According to LDA, Nb6C2N (P312) has an average DOS within approximately ±0.4 eV of the Fermi level of 0.407 states/eV per atom and an enthalpy of mixing ΔH_mix from the P-31m end members Nb2N and Nb2C of -12.57 meV per atom.
At the HSE12 level, monoclinic Ti3VCr2N6 (C2/m, monoclinic) shows an average DOS within approximately ±0.4 eV of the Fermi level of 0.139 states/eV per atom, a spin polarisation of the electronic states near the Fermi level of -98.31 % and a highest spin magnetic moment among all atomic sites of 2.537 μ_B.